## Ru₄CuGa₅ in P4/mmm
SG4 results
formation energy: -0.30 eV atom⁻¹

## HgSc2Zr in P4/mmm
r2SCAN meta-GGA results
mass per unit volume: 6.985 g/cc
average nearest-neighbor distance: 3.085 Å
a-axis length: 3.315 Å
cell parameter along the c axis: 8.256 Å
average Hg-site bond length (12 nearest neighbors): 3.136 Å